## V(110) deposited on FeNi₃(100)
r2SCAN+rVV10 results
ideal work of separation: 5.99 J m⁻²
shortest interatomic distance across the interface: 2.43 Å
Φ(V) − Φ(FeNi₃): 0.18 eV

## NbIr(110) deposited on cubic LaAlO₃(110)
r2SCAN+rVV10 results
remark: this method failed a lab check: work of separation
ideal work of separation: 2.36 J m⁻²